DFT results

alpha-quartz silicon dioxide, copper interstitial defect neighboring silicon-site boron, charge state 0, C1 symmetry by RPBE at r2SCAN's lattice => average B–O bond length over 2 bonds to the defect B 1.438 Å